Calculations on monoclinic As1 H1 Sr1 (P21/m, monoclinic) (+1.6% biaxial strain in the (010) plane) with HSE06 hybrid DFT yield a lattice constant a of 4.445 Å, a lattice constant b of 4.736 Å, a lattice constant c of 6.577 Å, a density of 3.957 g/cm³, a mean distance to the nearest neighbour of 1.946 Å and a shortest distance from Sr to its first shell of neighbours of 2.749 Å.
With r2SCAN meta-GGA, we obtain for MnFe (P-6m2) a lattice constant a of 2.449 Å, a lattice constant c of 3.897 Å, a density of 9.089 g/cm³ and a mean distance to the nearest neighbour of 2.407 Å.
Calculations on MgCdZnO3 (P3m1) (+0.75% uniaxial strain along [1-100]) with r2SCAN meta-GGA yield a lattice constant a of 3.333 Å, a lattice constant c of 8.336 Å, a density of 5.209 g/cm³, a mean distance to the nearest neighbour of 1.997 Å, a shortest distance from O to its first shell of neighbours of 1.941 Å and a longest distance from O to its first shell of neighbours of 2.204 Å.
Calculations on tetragonal In2 N1 Ti6 (P4/mmm, tetragonal) with DFT (PBEsol) yield a lattice constant a of 4.138 Å, a lattice constant c of 8.232 Å, a density of 6.253 g/cm³ and a mean distance to the nearest neighbour of 2.447 Å.
With DFT (PBEsol), we obtain for Ba2O (P4/nmm) (remark: doubtful) a lattice constant a of 5.054 Å and a mean distance to the nearest neighbour of 2.497 Å.
Calculations on hexagonal In1 Pd2 Sr1 (P63/mmc, hexagonal) (+1% uniaxial strain along [11-20]) with r2SCAN meta-GGA yield a lattice constant a of 4.611 Å, a lattice constant c of 10.26 Å, a density of 7.242 g/cm³, a mean distance to the nearest neighbour of 2.805 Å, a shortest distance from Sr to its first shell of neighbours of 3.094 Å and a longest distance from Sr to its first shell of neighbours of 3.714 Å.
Calculations on tetragonal Al3 As5 Sb2 (I-4m2, tetragonal) (at 3 GPa) with r2SCAN meta-GGA yield a lattice constant a of 3.939 Å, a lattice constant c of 32.22 Å, a density of 4.646 g/cm³, a mean distance to the nearest neighbour of 2.513 Å and a mean distance from the As site to its 4 nearest neighbours of 2.551 Å.
Calculations on rhombohedral Ca1 Ga2 Zn1 (R-3m, rhombohedral) with r2SCAN meta-GGA yield a lattice constant a of 4.209 Å, a lattice constant c of 16.35 Å, a density of 4.864 g/cm³ and a mean distance to the nearest neighbour of 2.693 Å.
Calculations on Ge2SiN4 (R3m) with r2SCAN meta-GGA yield a lattice constant a of 5.699 Å, a lattice constant c of 13.94 Å, a density of 5.828 g/cm³ and a mean distance to the nearest neighbour of 1.863 Å.
Calculations on K2TlCl3 (Immm) (+0.5% biaxial strain in the (100) plane) with HSE06 hybrid DFT yield a lattice constant a of 4.504 Å, a lattice constant b of 6.432 Å, a lattice constant c of 13.68 Å, a density of 3.259 g/cm³, a mean distance to the nearest neighbour of 3.179 Å and a shortest distance from Tl to its first shell of neighbours of 3.216 Å.
Calculations on monoclinic Ga4 O8 Si1 (C2/m, monoclinic) (+1.5% biaxial strain in the (001) plane) with r2SCAN meta-GGA yield a lattice constant a of 12.48 Å, a lattice constant b of 2.986 Å, a lattice constant c of 9.279 Å, a density of 5.212 g/cm³, a mean distance to the nearest neighbour of 1.825 Å and a shortest distance from Si to its first shell of neighbours of 1.716 Å.
With HSE06 hybrid DFT, we obtain for Ruddlesden-Popper Ba2SnO4 (I4/mmm) (-1% uniaxial strain along [001]) a lattice constant a of 4.167 Å, a lattice constant c of 13.13 Å, a density of 6.662 g/cm³, a mean distance to the nearest neighbour of 2.217 Å, a shortest distance from O to its first shell of neighbours of 2.050 Å and a longest distance from O to its first shell of neighbours of 2.084 Å. Experiment gives Ba2SnO4 (I4/mmm) a density of 6.4 g/cm³ (nanostructure, experimental, nanocrystalline powder, hydrostatic in toluene). Experiment gives unstrained Ba2SnO4 (K2MgF4 type, I4/mmm) a = 4.14, c = 13.295 Å.
Calculations on rhombohedral Mg1 Se1 (R3m, rhombohedral) (+0.8% uniaxial strain along [1-100]) with r2SCAN meta-GGA yield a lattice constant a of 4.231 Å, a lattice constant c of 30.65 Å, a density of 3.266 g/cm³, a mean distance to the nearest neighbour of 2.572 Å, a shortest distance from Se to its first shell of neighbours of 2.571 Å and a longest distance from Se to its first shell of neighbours of 2.579 Å. As measured, unstrained Mg1 Se1 (halite type, Fm-3m) has a density of 4.27 g/cm³.
With r2SCAN meta-GGA, we obtain for smithsonite (ZnCO3) (R-3c) a lattice constant a of 4.661 Å, a lattice constant c of 14.95 Å, a density of 4.440 g/cm³ and a mean distance to the nearest neighbour of 1.454 Å. Experiment gives it a = 4.66, c = 14.99 Å (smithsonite) and a density of 4.4 g/cm³ (smithsonite).
Calculations on rock-salt HgO (Fm-3m) with r2SCAN meta-GGA yield a lattice constant a of 4.857 Å, a density of 12.56 g/cm³, a mean distance to the nearest neighbour of 2.428 Å and a mean distance from Hg to its 6 nearest neighbours of 2.428 Å. In the lab, HgO (montroydite, Pnma) shows a density of 11.211 g/cm³ (298 K, X-ray cell volume).
With r2SCAN meta-GGA, we obtain for orthorhombic Cd2 S2 Se3 Zn3 (Imm2, orthorhombic) (+1% biaxial strain in the (001) plane) a lattice constant a of 4.071 Å, a lattice constant b of 4.089 Å, a lattice constant c of 28.62 Å, a density of 5.033 g/cm³, a mean distance to the nearest neighbour of 2.470 Å and a shortest distance from Se to its first shell of neighbours of 2.463 Å.
Calculations on monoclinic Cs4 Cu4 Se1 Te3 (Cm, monoclinic) with r2SCAN meta-GGA yield a lattice constant a of 11.64 Å, a lattice constant b of 10.50 Å, a lattice constant c of 8.575 Å, a density of 4.204 g/cm³, a mean distance to the nearest neighbour of 2.849 Å and a β of the conventional cell of 109.9 °.
Calculations on rock-salt SnTe with DFT (PBEsol) yield a lattice constant a of 6.290 Å, a density of 6.573 g/cm³, a mean distance to the nearest neighbour of 3.145 Å and a shortest distance from Sn to another atom of 3.145 Å. Experimentally, SnTe (Fm-3m) has a = 6.313 Å (300 K) and a density of 6.48 g/cm³.
Calculations on tetragonal Au1 I2 Rb3 (I4/mmm, tetragonal) with HSE06 hybrid DFT yield a lattice constant a of 5.214 Å, a lattice constant c of 22.07 Å, a density of 3.914 g/cm³ and a mean distance to the nearest neighbour of 3.647 Å.
Calculations on trigonal O6 Ru1 Sr1 Te1 (P312, trigonal) (at 20 GPa) with HSE06 hybrid DFT yield a lattice constant a of 5.115 Å, a lattice constant c of 4.794 Å, a density of 6.302 g/cm³, a mean distance to the nearest neighbour of 1.952 Å, a shortest distance from Sr to its first shell of neighbours of 2.365 Å and a longest distance from Sr to its first shell of neighbours of 2.365 Å.
With r2SCAN meta-GGA, we obtain for trigonal Ag1 Cl6 Cs1 Sn1 (P312, trigonal) a lattice constant a of 6.840 Å, a lattice constant c of 7.695 Å, a density of 3.048 g/cm³, a mean distance to the nearest neighbour of 2.605 Å, a shortest distance from Ag to its first shell of neighbours of 2.754 Å and a longest distance from Ag to its first shell of neighbours of 2.754 Å.
With r2SCAN meta-GGA, we obtain for tetragonal Bi2 La1 Pd1 (P4/nmm, tetragonal) a lattice constant a of 4.698 Å, a lattice constant c of 10.01 Å, a density of 9.968 g/cm³ and a mean distance to the nearest neighbour of 3.061 Å.
With r2SCAN meta-GGA, we obtain for tetragonal Ga4 Mn1 Re3 Si4 (I4mm, tetragonal) (-1.5% uniaxial strain along [110]) a lattice constant a of 4.444 Å, a lattice constant c of 16.04 Å, a density of 10.54 g/cm³, a mean distance to the nearest neighbour of 2.524 Å, a shortest distance from Ga to its first shell of neighbours of 2.582 Å and a longest distance from Ga to its first shell of neighbours of 3.173 Å.
Calculations on orthorhombic Mg3 O4 Zn1 (Cmmm, orthorhombic) (-1% biaxial strain in the (001) plane) with r2SCAN meta-GGA yield a lattice constant a of 5.899 Å, a lattice constant b of 8.346 Å, a lattice constant c of 3.001 Å, a density of 4.547 g/cm³, a mean distance to the nearest neighbour of 2.079 Å and a shortest distance from O to its first shell of neighbours of 2.063 Å.
With r2SCAN meta-GGA, we obtain for SrCN2 (C2/m) a lattice constant a of 6.885 Å, a lattice constant b of 3.975 Å, a lattice constant c of 5.539 Å, a density of 3.072 g/cm³, a mean distance to the nearest neighbour of 1.582 Å and a mean distance from Sr to its 6 nearest neighbours of 2.632 Å.
With r2SCAN meta-GGA, we obtain for tetragonal Ba1 N2 Sr1 Zn1 (I4mm, tetragonal) a lattice constant a of 4.029 Å, a lattice constant c of 12.88 Å, a density of 5.056 g/cm³ and a mean distance to the nearest neighbour of 2.132 Å.
Calculations on chalcopyrite AgGaS2 with r2SCAN meta-GGA yield a lattice constant a of 5.756 Å, a lattice constant c of 10.39 Å, a density of 4.663 g/cm³, a mean distance to the nearest neighbour of 2.354 Å, a shortest distance from Ag to its first shell of neighbours of 2.556 Å and a longest distance from Ag to its first shell of neighbours of 2.556 Å. In the lab, AgGaS2 (I-42d) shows a = 5.756, c = 10.299 Å (chalcopyrite, 301 K, X-ray powder diffraction) and a density of 4.58 g/cm³.
Calculations on tetragonal O6 Sc2 Sr3 (I4/mmm, tetragonal) (-2.4% biaxial strain in the (001) plane) with r2SCAN meta-GGA yield a lattice constant a of 3.959 Å, a lattice constant c of 20.43 Å, a density of 4.654 g/cm³, a mean distance to the nearest neighbour of 2.131 Å, a shortest distance from Sr to its first shell of neighbours of 2.429 Å and a longest distance from Sr to its first shell of neighbours of 2.587 Å.
Calculations on trigonal Al1 N2 Sc1 (P3m1, trigonal) (+1% biaxial strain in the (11-20) plane) with r2SCAN meta-GGA yield a lattice constant a of 3.341 Å, a lattice constant c of 5.235 Å, a density of 3.310 g/cm³, a mean distance to the nearest neighbour of 1.944 Å, a shortest distance from Al to its first shell of neighbours of 1.882 Å and a longest distance from Al to its first shell of neighbours of 1.998 Å.
Calculations on In4N2PSb (P3m1) (-1% biaxial strain in the (0001) plane) with r2SCAN meta-GGA yield a lattice constant a of 3.885 Å, a density of 6.084 g/cm³, a mean distance to the nearest neighbour of 2.337 Å, a shortest distance from In to its first shell of neighbours of 2.174 Å and a strain normal to the (0001) plane of 0.986 %.
With r²SCAN+D3(BJ), we obtain for trigonal Ni1 Se2 (P-3m1, trigonal) (-2.4% biaxial strain in the (0001) plane) a lattice constant a of 3.456 Å, a lattice constant c of 5.127 Å, a density of 6.784 g/cm³, a mean distance to the nearest neighbour of 2.357 Å, a shortest distance from Ni to its first shell of neighbours of 2.357 Å and a longest distance from Ni to its first shell of neighbours of 2.357 Å. As measured, unstrained Ni1 Se2 (pyrite, Pa-3) has a density of 6.72 g/cm³ (powder, 298 K, pycnometry).
Calculations on orthorhombic Si3 Sn1 (Cmcm, orthorhombic) (-1% biaxial strain in the (001) plane) with r2SCAN meta-GGA yield a lattice constant a of 8.071 Å, a lattice constant b of 11.41 Å, a lattice constant c of 4.017 Å, a density of 3.645 g/cm³, a mean distance to the nearest neighbour of 2.431 Å and a shortest distance from Sn to its first shell of neighbours of 2.505 Å.